Computed values

* CuPt₃(110) in Pmmm, #47, 6.8 Å thick: PBE D(E) averaged from about 0.2 eV below to about 0.2 eV above EF 1.620 states/eV per atom
* niobium phosphide in P6̄m2, #187: PBEsol D(E) averaged from about 0.2 eV below to about 0.2 eV above EF 0.289 states/eV per atom, average Fermi velocity 3.050 10⁵ m/s
* TiNb2Al9 in C2/m, (100) surface, 6.8 Å film: LDA D(E) averaged from about 0.2 eV below to about 0.2 eV above EF 0.648 states/eV per atom
* B2 iron rhodium: PBE D(E) averaged from about 0.2 eV below to about 0.2 eV above EF 1.007 states/eV per atom, average Fermi velocity 3.118 10⁵ m/s, spin polarisation near the Fermi level -75.68 %, maximum spin magnetic moment on a single atom 3.137 Bohr magnetons; vs lab value: ordered moment = 3.3 μB (CsCl type, for Fe, antiferromagnetic phase, neutron diffraction)
* Au3In in Pmmn, (100) surface, 7.0 Å film: LDA D(E) averaged from about 0.2 eV below to about 0.2 eV above EF 0.429 states/eV per atom
* Ge₃C(112̄0) in P6̄m2, #187, 9.0 Å thick: LDA D(E) averaged from about 0.2 eV below to about 0.2 eV above EF 0.140 states/eV per atom
* AgNi(110) in Pm3̄m, #221, 4.2 Å thick: PBE D(E) averaged from about 0.2 eV below to about 0.2 eV above EF 1.671 states/eV per atom, maximum spin magnetic moment on a single atom 0.555 Bohr magnetons
* MnAl in P4/mmm, (110) surface, 3.9 Å film: PBEsol (remark: doubtful) D(E) averaged from about 0.2 eV below to about 0.2 eV above EF 0.842 states/eV per atom, spin polarisation near the Fermi level 0.65 %
* Hf₂CO in R3̄m, #166: PBEsol D(E) averaged from about 0.2 eV below to about 0.2 eV above EF 0.262 states/eV per atom, average Fermi velocity 7.249 10⁵ m/s, shear modulus (VRH average) 121.5 GPa, Hill Young's modulus EH 308.8 GPa, elastic stiffness c11 400.8 GPa, elastic stiffness c12 148.2 GPa
* NiCoSi₂As₂ in R3m, #160: PBE D(E) averaged from about 0.2 eV below to about 0.2 eV above EF 0.457 states/eV per atom
* D019 Co₃Nb(0001), 6.2 Å thick: PBEsol D(E) averaged from about 0.2 eV below to about 0.2 eV above EF 1.895 states/eV per atom
* SnSTe in P3m1, #156, sheet, 1-layer slab: PBE+D3(BJ) D(E) averaged from about 0.2 eV below to about 0.2 eV above EF 0.408 states/eV per atom
* sodium zinc antimonide in P4/nmm, #129: WC D(E) averaged from about 0.2 eV below to about 0.2 eV above EF 0.077 states/eV per atom
* NiPtFe in Imm2, #44: PBE D(E) averaged from about 0.2 eV below to about 0.2 eV above EF 0.825 states/eV per atom, average Fermi velocity 3.411 10⁵ m/s, spin polarisation near the Fermi level -48.52 %, maximum spin magnetic moment on a single atom 2.903 Bohr magnetons
* triniobium tin, (111) film, ≈7 Å thick, Sn → Au substitution at the outermost Sn sites: rVV10 (remark: doubtful) D(E) averaged from about 0.2 eV below to about 0.2 eV above EF 1.268 states/eV per atom
* SnNiAu, (001) film, thickness ≈ 12 Å: PBEsol D(E) averaged from about 0.2 eV below to about 0.2 eV above EF 0.680 states/eV per atom